Q: What does r²SCAN give for a Zn atom (bonded to 4 O; 3.94 Å from the defect) at interstitial H (charge -1; as H on metal; nearest metals Zn at 1.7 Å, Zn at 1.8 Å, Zn at 1.9 Å, Ga at 3.5 Å and In at 3.5 Å) in a-InGaZnO (In:Ga:Zn = 2:1:3) (remark: not checked against measurements; a learned potential made the glass; usually not the lowest form at this charge; includes a lasting rearrangement of the glass; without the cell's charged background, about 0.2 eV higher per unit of positive charge; with the core hole its sign may differ)?
A: The Zn 1s XPS binding energy shift (initial-state approximation) referenced to the mean of all Zn sites in the defect-free film is -0.57 eV and the initial-state contribution to the Zn 1s binding energy shift, referenced to the same atom with no defect present is -0.14 eV.